Within EV93, the (101) gadolinium oxytelluride surface (I4/mmm, tetragonal) (11.2 Å thick film) is found to have a maximum spin magnetic moment on a single atom of 6.751 Bohr magnetons.

the (112̄0) As₂CrLa surface (R3̄m, rhombohedral) (4.0 Å thick film) was studied in PBEsol+DMFT, where its largest long-lived d-shell local moment in the paramagnetic state equals 3.498 Bohr magnetons and its maximum short-time (τ = 0) d-shell moment equals 3.731 Bohr magnetons.

Y2Co2Ga (Cmmm) was studied in r2SCAN (remark: doubtful), where its wavenumber of the lowest-lying optical phonon at the Brillouin zone centre (negative if imaginary) equals 105.3 cm-1.

Within HSE06, Ge_C (site 3 of 3) in 6H-carborundum (P6₃mc, hexagonal) (site fraction 1/24) is found to have a theoretical max. energy gap near E_F of 1.061 eV and a theoretical electronic gap between occupied and empty levels of 1.061 eV. Experiment gives undoped SiC (6H, P63mc) a band gap of 3.0 eV (300 K, indirect).